First-principles data

Compound; Case; Method; Remark; Hole optical mass from rigid-band filling of the pure host to the same carrier concentration [m_e]; Rigid-band unscreened plasma energy of the pristine host at equal hole density [eV]
SiGe:Al (F-43m, N_Al = 3.7×10²⁰ cm⁻³, 1.56% of Ge sites); ordered alloy, periodic array of neutral dopants, at the undoped r2SCAN lattice, no spin-orbit coupling; LAK on r2SCAN geometries; the same calculation in HSE06 missed its lab check; 0.314; 1.27